DFT results

r²SCAN gives brittle cleavage along a (100) sheet of Re solutes occupying Mo lattice sites in Mo in No. 229 (2.52 Re per nm² or 1 per 4 primitive cells of the plane, neutral cell, cut between atomic planes 1.58 Å apart) (remark: this method missed its lab check; r2SCAN probably overstates the clean faces' magnetism) an E_seg per Re atom (bulk → relaxed cleavage surface, negative values weaken cohesion) of 0.11 eV and a relative shift of the relaxed separation work from the pure-crystal value of 0.6 %.